Computed values

Zr6TiVN2 (Cm, no. 8) was studied in DFT (LDA) (remark: doubtful: it includes the strain energy of another functional's geometry), where its mixing energy relative to Zr3TiN and Zr3VN in the C2/m structure equals 3.969 meV per atom.